With r²SCAN, we obtain for Zn incorporated on the Fe sublattice (Zn_Fe) (next to 4 B, 6 Co, 4 Fe and 1 Ni) in B₄Co₄Fe₃Ni (Amm2, no. 38) (1 out of 9) a DOS within ~0.4 eV of EF of 0.591 states/eV per atom, a spin polarisation near the Fermi level of -55.95 %, a total spin moment per cell of 34.78 Bohr magnetons and a max. atomic spin moment ms of 2.643 Bohr magnetons.
Calculations on Bi incorporated on the Sb sublattice (Bi_Sb) in Ga₂SbY (P4/mmm, no. 123) (1 out of 8) with r2SCAN-L yield a substitution energy E_sub of 0.40 eV.
With PBEsol, we obtain for a neutral Al vacancy (V_Al) in AlRh₇ (Fm-3m, no. 225) (32-atom simulation cell) a DOS within ~0.4 eV of EF of 1.060 states/eV per atom.
With HSE06+D3(BJ), we obtain for As incorporated on the Se sublattice (As_Se) (site 1 of 5) in Hf₄Se₁₀Ta (P-3m1, no. 164) (1 out of 40) (remark: doubtful: it includes the strain energy of another functional's geometry) a substitution energy E_sub of 2.33 eV.
With HSE06, we obtain for Rh incorporated on the Si sublattice (Rh_Si) in davemaoite (CaO₃Si) (Pm-3m, no. 221) (1 out of 8) (remark: doubtful: it includes the strain energy of another functional's geometry) a substitution energy E_sub of 7.55 eV.
With PBEsol, we obtain for Cd incorporated on the Mo sublattice (Cd_Mo) in MoN (P3m1, no. 156) (1 out of 18) a DOS within ~0.4 eV of EF of 0.503 states/eV per atom.
Calculations on neutral Mg on the Ti site (Mg_Ti) (site 3 of 3) in MgNi₆Ti₅ (C2/m, no. 12) (24-atom simulation cell) with r²SCAN yield a maximum host-atom displacement of 0.228 Å.
With PBEsol, we obtain for ilmenite-type O₃TiZn an elastic stiffness c44 of 38.57 GPa, a Poisson's ratio (Voigt–Reuss–Hill average) of 0.360, a longitudinal wave velocity of the polycrystalline aggregate of 7.171 km s⁻¹, a polycrystalline transverse sound velocity of 3.349 km s⁻¹ and a Debye temperature from elastic constants of 517.1 K.
With HSE06, we obtain for the (100) surface of Sr2CdO3 (Immm) (10.6 Å film) a calculated E_gap of 2.05 eV.
With r²SCAN, we obtain for MgSc2CSb (P4/mmm) a DOS within ~0.4 eV of EF of 0.436 states/eV per atom.
Calculations on the (100) surface of Ba2O (P4/nmm) (7.6 Å film) with HSE06 yield a calculated E_gap of 0.00 eV.
With HSE06, we obtain for a neutral C interstitial defect (Cᵢ) in Ag₃In₃Ni₄ (P-3m1, no. 164) (30-site supercell, all Δμ = 0 relative to the elemental phases) (remark: doubtful: it includes the strain energy of another functional's geometry) a ΔEf of 0.54 eV.
With r2SCAN+D3(BJ), we obtain for the (100) surface of SrRh2SiAs (I4mm) (8.2 Å film) an E_vac − EF of 3.93 eV.
Calculations on In incorporated on the Cu sublattice (In_Cu) in eta-Cu₂OTi₄ (1 out of 8) with r2SCAN+D3(BJ) yield a DOS within ~0.4 eV of EF of 0.675 states/eV per atom, a spin polarisation near the Fermi level of -17.67 %, a total spin moment per cell of 6.368 Bohr magnetons and a max. atomic spin moment ms of 0.481 Bohr magnetons.
Calculations on a (110) slab of CoGaHfRh (F-43m, no. 216) (4.3 Å thick) with PBEsol yield a γ_surf of 1.83 J m-2.
With MGGAC, we obtain for a (100) slab of AsGa₃NSb (Imm2, no. 44) (11.2 Å thick) a DOS within ~0.2 eV of EF of 0.075 states/eV per atom.
Calculations on a (001) slab of NbNi₂ (I4/mmm, no. 139) (7.8 Å thick) with PBEsol yield a γ_surf of 2.72 J m-2.
With r²SCAN, we obtain for a (010) slab of ordered Hg₀.₅Zn₀.₅S (Pmc2₁, no. 26) (13.8 Å thick) an ionization potential of 5.91 eV.
Calculations on In incorporated on the Zn sublattice (In_Zn) in LiNaO₂Zn (P3m1, no. 156) (1 out of 9) with HSE06 yield a calculated largest spacing between adjacent energy levels near the Fermi level of 2.813 eV and a calculated energy of the lowest unoccupied state relative to the highest occupied state of 0.000 eV.
Calculations on a (100) slab of Ca₂InPt₂ (C2/c, no. 15) (9.7 Å thick) with HSE06 (remark: doubtful: it includes the strain energy of another functional's geometry) yield a γ_surf of 1.05 J m-2.
With r2SCAN+rVV10, we obtain for the (100) surface of CaCu2GeS4 (I-42m) (14.5 Å film) a calculated E_gap of 1.47 eV.
Calculations on the (001) surface of Co2Cu5 (C2/m) (7.6 Å film) with HSE06 yield a calculated E_gap of 0.00 eV.
Calculations on a neutral Au vacancy (V_Au) (10-fold site) in AsAu₅Mg (P4/mmm, no. 123) (28-atom simulation cell) with mBEEF yield a DOS within ~0.4 eV of EF of 0.363 states/eV per atom.
With PBEsol, we obtain for BeSeTe₂Zn₂ (Cm, no. 8) a directional harmonic mean hole mass ⟨1/mh*⟩⁻¹ of 0.253 m0, a Voigt–Reuss–Hill shear modulus of 28.98 GPa, a VRH Young's modulus of 74.37 GPa, a maximum phonon frequency at Γ (simulation cell) of 475.6 cm^-1, a ΔH_mix relative to BeZn₂Te₃ (P3m1) and BeZn₂Se₃ (P3m1) of 31.27 meV atom⁻¹ and a Poisson's ratio (Voigt–Reuss–Hill average) of 0.283.